Simulation summary

AgInSn2S6 (C2/m, No. 12) (element: Sn) was studied in r²SCAN, where its range of ¹¹⁹Sn Mössbauer isomer shifts across sites equals 0.00 mm/s and its peak separation of the ¹¹⁹Sn quadrupole doublet equals 0.18 mm/s.